tetragonal Ba2SeH2 (space group #139) by HSE => volume 24.2 Å^3/atom
orthorhombic ordered Mg0.25Zn0.75Te (space group #25) by PET-OMat-S (machine-learned potential) => volume 30.8 Å^3/atom
tetragonal Mg2Y3Ag (space group #123) by optB88-vdW => volume 25.6 Å^3/atom
tetragonal Sc2CoAg (space group #123), at 6 GPa by HSE => volume 17.2 Å^3/atom
hexagonal Ca4Ta2O9 (space group #176) by MACE-MPA-0 (machine-learned potential) => volume 14.4 Å^3/atom
PdAl (space group P213) by GGA-PBEsol => volume 14.3 Å^3/atom
Na2H2ClF3 (space group Pm) by r2SCAN+D3(BJ)-ATM => volume 13.7 Å^3/atom
hexagonal Mg2LaHgP3 (space group #194), +1.2% uniaxial strain along [11-20] by HSE => volume 24.1 Å^3/atom